With r²SCAN+rVV10, for the best-conducting or the mean polarisation, we obtain for KCu₄As₂ (R3̄m, No. 166) (wavelength: 633, thickness: 10) a lowest plasmon resonance energy (max-conductivity or avg. polarization) of 1.47 eV.

Calculations on CaMg₄B (P3̄m1, No. 164) (wavelength: 633, thickness: 10) with PBEsol, for the best-conducting or the mean polarisation yield a lowest plasmon resonance energy (max-conductivity or avg. polarization) of 11.76 eV.

With r²SCAN, for the best-conducting or the mean polarisation, we obtain for Th4SbTe3 (Pm-3m) (remark: above a zero of ε1 at 2.13 eV that is too damped to count) a lowest plasmon resonance energy (max-conductivity or avg. polarization) of 12.14 eV.

Calculations on Lu₂ScSe₄ (Cmmm, No. 65) with r²SCAN+rVV10, for the best-conducting or the mean polarisation yield a lowest plasmon resonance energy (max-conductivity or avg. polarization) of 1.41 eV.

With r²SCAN+rVV10, for the best-conducting or the mean polarisation, we obtain for Sr₂Ca₃In₂N₃ (Cmmm, No. 65) (wavelength: 1064, thickness: 10) (remark: above a zero of ε1 at 2.41 eV that is too damped to count) a lowest plasmon resonance energy (max-conductivity or avg. polarization) of 11.18 eV.

Calculations on In2SeS (R-3m) with r²SCAN, for the best-conducting or the mean polarisation yield a lowest plasmon resonance energy (max-conductivity or avg. polarization) of 1.94 eV.

Calculations on YIr₃B (Pm3̄m, No. 221) with r²SCAN, for the best-conducting or the mean polarisation yield a lowest plasmon resonance energy (max-conductivity or avg. polarization) of 14.10 eV.

With r²SCAN, for the best-conducting or the mean polarisation, we obtain for AgNb₃S₆ (P6̄2m, No. 189) a lowest plasmon resonance energy (max-conductivity or avg. polarization) of 0.91 eV.

With r²SCAN, for the best-conducting or the mean polarisation, we obtain for LiGe (I4₁/amd, No. 141) a lowest plasmon resonance energy (max-conductivity or avg. polarization) of 15.41 eV.

Calculations on SrPtCd2 (Cmcm) with r²SCAN, for the best-conducting or the mean polarisation yield a lowest plasmon resonance energy (max-conductivity or avg. polarization) of 7.64 eV.

With r²SCAN, for the best-conducting or the mean polarisation, we obtain for LiMgIn₂ (Pmm2, No. 25) a lowest plasmon resonance energy (max-conductivity or avg. polarization) of 11.41 eV.

With r²SCAN+rVV10, for the best-conducting or the mean polarisation, we obtain for Hg₂Ta₂SeS₃ (Pc, No. 7) (wavelength: 1016, thickness: 10) a lowest plasmon resonance energy (max-conductivity or avg. polarization) of 2.05 eV.